{"compound": "VMoMnFeAl", "space_group": "No. 160", "system": "(11-20) face, slab thickness = 4.1 Å", "method": "HSE06", "remark": "doubtful: it includes the strain energy of another functional's geometry", "γ_surf [J m⁻²]": 2.86}
{"compound": "BaPdAgZn", "space_group": "No. 160", "system": "(11-20) face, slab thickness = 6.7 Å", "method": "PBEsol", "γ_surf [J m⁻²]": 0.81}
{"compound": "KZnSb", "space_group": "No. 187", "system": "(11-20) face, slab thickness = 11.2 Å", "method": "optPBE-vdW", "remark": "doubtful: it includes the strain energy of another functional's geometry", "γ_surf [J m⁻²]": 0.47}
{"compound": "Ba2MgB2S6", "space_group": "No. 12", "system": "(100) face, slab thickness = 9.9 Å", "method": "r²SCAN", "γ_surf [J m⁻²]": 0.46}
{"compound": "AuCu2Sn3", "space_group": "No. 164", "system": "(10-10) face, slab thickness = 7.3 Å", "method": "PET-MAD-S 1.6 (machine-learned potential)", "γ_surf [J m⁻²]": 0.81}
{"compound": "B2 ScPt", "space_group": "No. 221", "system": "(110) face, slab thickness = 11.5 Å", "method": "r²SCAN", "γ_surf [J m⁻²]": 1.24}
{"compound": "CsBiSTe", "space_group": "No. 160", "system": "(11-20) face, slab thickness = 13.0 Å", "method": "PET-OMat-S (machine-learned potential)", "γ_surf [J m⁻²]": 0.15}
{"compound": "lithium orthotantalate", "space_group": "No. 12", "system": "(010) face, slab thickness = 6.1 Å", "method": "r²SCAN", "γ_surf [J m⁻²]": 1.25}
{"compound": "CrRuIrGa", "space_group": "No. 216", "system": "(110) face, slab thickness = 6.3 Å", "method": "PBEsol", "remark": "not the ground state", "γ_surf [J m⁻²]": 2.45}
{"compound": "Ta3Pt4", "space_group": "No. 139", "system": "(110) face, slab thickness = 7.1 Å", "method": "optPBE-vdW", "remark": "doubtful: it includes the strain energy of another functional's geometry", "γ_surf [J m⁻²]": 1.94}
{"compound": "SrIr2Si2", "space_group": "No. 139", "system": "(100) face, slab thickness = 16.4 Å", "method": "BLYP", "remark": "doubtful: it includes the strain energy of another functional's geometry", "γ_surf [J m⁻²]": 1.17}
{"compound": "Zr2Pt2Ga", "space_group": "No. 15", "system": "(100) face, slab thickness = 17.7 Å", "method": "r²SCAN+SOC", "remark": "doubtful: it includes the strain energy of another functional's geometry", "γ_surf [J m⁻²]": 1.98}